Calculated properties

DFT (r2SCAN) gives Fe2V [I4/mmm, no. 139] a density of 7.33 g/cc, an energy above the convex hull of competing phases of -27 meV/atom, a cohesive energy per atom of 4.79 eV atom⁻¹ and a total DOS at the Fermi energy of 0.41 per eV per atom.

DFT (r2SCAN) predicts that BCeMg2Ni8 [R-3m, no. 166] has a density of 7.51 g/cc, an energy above the convex hull of competing phases of 40 meV/atom, a cohesive energy per atom of 4.50 eV atom⁻¹ and a total DOS at the Fermi energy of 0.55 per eV per atom.

DFT (r2SCAN) gives silver(III) fluoride [C2221, no. 20] a density of 4.88 g/cc, an energy above the convex hull of competing phases of 28 meV/atom and a cohesive energy per atom of 2.51 eV atom⁻¹.

rev-vdW-DF2 gives I8In2Pd [C2/m, no. 12] a density of 4.92 g/cc and an energy above the convex hull of competing phases of 39 meV/atom.

DFT (r2SCAN) predicts that C2OsY [Cmcm, no. 63] (NM calculation) has a density of 9.60 g/cc, a cohesive energy per atom of 7.09 eV atom⁻¹ and a total DOS at the Fermi energy of 0.43 per eV per atom.

DFT (r2SCAN) gives CuGdLi8 [P4/mmm, no. 123] a density of 2.22 g/cc, an energy above the convex hull of competing phases of 52 meV/atom, a cohesive energy per atom of 2.04 eV atom⁻¹ and a total DOS at the Fermi energy of 0.48 per eV per atom.

DFT-PBE predicts that Ge2Hf3 [P4/mbm, no. 127] has a density of 11.89 g/cc, an energy above the convex hull of competing phases of -11 meV/atom, a cohesive energy per atom of 6.03 eV atom⁻¹ and a total DOS at the Fermi energy of 0.71 per eV per atom.

DFT (r2SCAN) gives Pt3Ga [Cmcm] a density of 18.01 g/cc, an energy above the convex hull of competing phases of 88 meV/atom, a cohesive energy per atom of 5.36 eV atom⁻¹ and a total DOS at the Fermi energy of 0.53 per eV per atom.